Calculated properties

PBEsol on rescaled r²SCAN geometries gives a self-supporting film (orientation (110), thickness 4.02 nm) of AlIr (Pm-3m) (19 monolayers) a density of states at the Fermi level of 0.216 states/(eV atom).
ωB97M-V/SMD//B3LYP-D4 predicts that the aqueous cleavage of the Si-N bond of Si(NH2)2F-NHSiH3 (a cluster model of silicon nitride) by H3PO4 with H3O⁺ (3 further explicit waters, etchant at 1 mol/L, its parts already together, associative path) (remark: this method missed its lab check; probably overstates the barrier, as another protonated group would leave first; ωB97M-V's Si-N barriers are far below those from measured etch rates) has a Gibbs energy barrier at 25 °C (largest rise from the reactants or any minimum reached first) of 45.7 kJ/mol and a log10 of the Eyring rate per bond in s⁻¹ (25 °C, 1 mol/L of preassociated etchant) of 4.8.
HSE06-D3(BJ)//r²SCAN+rVV10 gives the reaction O-H* + HfCl4 → O-HfCl3* + HCl at a full inhibitor layer of butanethiol (bound by BuSH + OH* → C4H9S* + H2O; 5.2 per nm²), less one molecule per cell, on amorphous InGaZnO4 film surface with an areal OH density of 6.9/nm² (1.16 nm² surface unit cell) (remark: not checked against measurements; from a constrained structure, not a true saddle; one patch of a glass that a learned potential made; the slab has a lower form; the true top may be higher) a transition-state energy (relative to the separated reactants) of -0.39 eV, an activation barrier (from the adsorbed state) of 0.66 eV and a shift of the transition-state energy by the inhibitor (inhibited less uninhibited surface, each at its best site) of 1.50 eV.
rev-vdW-DF2 predicts that Ti_Si in NbSi2(10-12) (Si-terminated, top-plane site) has a height of Ti above the clean surface's top atoms of 0.28 Å, a displacement of Ti from the lattice site of 0.67 Å, a distance from Ti to the nearest Si of 2.50 Å, a distance from Ti to the nearest Nb of 2.63 Å, a Bader charge of Ti of 0.73 e and a largest displacement of a host atom of 0.16 Å.
HSE gives an interstitial Mo atom in 4H-carborundum (remark: a lower state may be missing; this method missed its lab check on levels) a zero phonon line (hole capture at charge 0) of 1.88 eV, a relaxation energy (hole capture at charge 0) of 0.40 eV, a mean phonon energy (hole capture at charge 0) of 82 meV, a lower bound on the Huang Rhys factor (hole capture at charge 0) of 4.9, a classical barrier to nonradiative capture (hole capture at charge 0) of 1.37 eV and an emission peak if radiative (hole capture at charge 0) of 1.48 eV.
HSE06 on r²SCAN geometries gives a Zn atom (neighbours O at 2.01, 2.01, 2.05 and 2.07 Å; H at 1.69 Å; nearest metal Ga at 2.86 Å; 1.69 Å from the defect) at interstitial H (charge 0; as H on metal; nearest metals Zn at 1.7 Å, Zn at 1.7 Å, Zn at 2.6 Å, Zn at 2.8 Å and Zn at 3.1 Å) in amorphous In-Ga-Zn oxide (In:Ga:Zn = 2:1:3) (remark: a learned potential made the glass; the isotropic part lacks core polarization; this form is never the stable one in HSE06) an isotropic ⁶⁷Zn hyperfine coupling of -52.1 MHz, a principal ⁶⁷Zn hyperfine value (smallest in size) of -33.2 MHz, a principal ⁶⁷Zn hyperfine value (middle in size) of -55.4 MHz and a principal ⁶⁷Zn hyperfine value (largest in size) of -67.8 MHz.
r²SCAN+rVV10 predicts that a C atom (bonded to 3 H and C; C-C 1.52 Å; one of 2 alike) of gaseous N,N'-diisopropylacetamidine (HiPr-amd) (isolated molecule) has a bond length C-H of 1.09 Å.
r²SCAN+rVV10 gives one Na atom on free-standing monolayer 1H-MoS2 with a 21.8° tilt boundary of pentagons and heptagons, with S-S bonds (remark: this method missed its lab check) a binding energy (at its deepest site, against the free atom, positive if bound) of 2.64 eV, an energy relative to the free atom (at the transition state for passing through) of 0.72 eV, an energy relative to bulk Na (at its deepest site) of -1.51 eV, an energy relative to bulk Na (at the transition state for passing through) of 1.85 eV, an energy relative to an adatom on the pristine sheet (at its deepest site) of -1.15 eV and an energy relative to an adatom on the pristine sheet (at the transition state for passing through) of 2.22 eV.